Calculated properties

PBEsol predicts that MgIn3 (Pm-3m) has a density of states within about 0.4 eV of the Fermi level of 0.400 states/eV per atom, a shear modulus (Hill average) of 7.81 GPa, a Young's modulus (Hill average) of 22.15 GPa, an elastic constant C11 of 58.36 GPa, an elastic constant C12 of 38.48 GPa and an elastic constant C44 of 6.64 GPa.

HSE06 predicts that Li2BrI (P4/mmm) has a calculated band gap of 5.54 eV.

r²SCAN gives W2Ru3Ni (Cm) (-2.4% biaxial strain in the (100) plane) a volume of 13.7 Å³ per atom.

PET-OMAD-S (machine-learned potential) predicts that MgScInAl (Pmmm) (remark: without LO-TO splitting) has a highest zone-center phonon frequency of 282 cm⁻¹.